Calculations on an Au-on-Nb substitution in fergusonite GdNbO₄ (1 in 4) with r2SCAN meta-GGA yield a total spin magnetic moment of the cell of 28 μB and a largest single-site spin moment (m_max) of 6.921 μB.

With HSE12, we obtain for V substituting for Ti in Sc3Ti2TaN6 in C2/m (1 in 6) a total spin magnetic moment of the cell of 1.409 μB.

Calculations on a neutral O vacancy (1-fold site) in SrHfV2O8 in P-3m1 (36-atom cell) with MS-B86bl yield a total spin magnetic moment of the cell of 0.000 μB and a largest single-site spin moment (m_max) of 0.000 μB.

With HSE12, we obtain for a Cr-on-Cu substitution in güggenite (MgCu₂O₃) (1 in 16) (remark: doubtful) a total spin magnetic moment of the cell of 1.655 μB.

With LDA+U, we obtain for Nb substituting for Sn in LiNbO3-type ZnSnO3 in R3c (25% Nb) (remark: doubtful: the moment doesn't fit the electron count, so bands are partly filled on this k-mesh) a total spin magnetic moment of the cell of 0.844 μB and a largest single-site spin moment (m_max) of 0.443 μB.

Calculations on the neutral Sc self-interstitial in trigonal AcScTeO₆ in #149 (27-atom cell) with mBEEF yield a total spin magnetic moment of the cell of 1 μB and a largest single-site spin moment (m_max) of 0.206 μB.

With DFT (PBEsol), we obtain for a neutral Th vacancy in ThTa2O7 in P-1 (40-atom cell) (remark: doubtful: it relaxed to a cell whose proportions differ from the given one's by over 8%) a total spin magnetic moment of the cell of 2 μB and a largest single-site spin moment (m_max) of 0.422 μB.

With PBEsol+U, we obtain for a neutral vacancy on the Ac sublattice in triclinic Ac₂MnO₂Se₂ in #2 (28-atom cell) a total spin magnetic moment of the cell of 1 μB and a largest single-site spin moment (m_max) of 4.535 μB.